Q: What does PBEsol give for Au substituting for Ti in Ruddlesden–Popper Sr3Ti2O7 [I4/mmm] (1 in 8)?
A: The ΔE_sub is 10.70 eV.

Task: estimate the PBEsol+DMFT result for ZrHfCr₂N₄ [R3m].
Answer: largest paramagnetic-state d-shell local moment at long times 2.432 μ_B and largest instantaneous d-shell magnetic moment 2.771 μ_B

Task: estimate the HSE06 result for Mg substituting for Zr in 1T-zirconium(IV) telluride (sublattice concentration 1/9) (remark: doubtful).
Answer: density of states within about 0.4 eV of the Fermi energy 0.216 states/eV per atom

Task: estimate the r2SCAN result for a neutral Mg-on-Pd antisite defect (site 1 of 4) in Cu₂Pd₉Mg [P4/mmm] (48-atom supercell, elemental reference states).
Answer: formation energy -0.83 eV